Formula	Case	Theory	Work function [eV]
Ti4Al3	(0001) film, about 11 Å thick, with Si for the outermost Al	PBEsol	4.23